{"formula": "sodium nitrite (NaNO2)", "sg": "Imm2, no. 44", "case": "neutral O vacancy, 32-atom cell, from the pure elements", "xc": "PBE+D3(BJ)", "remark": "doubtful: it includes the strain energy of another functional's geometry", "ΔE_f [eV]": 2.80}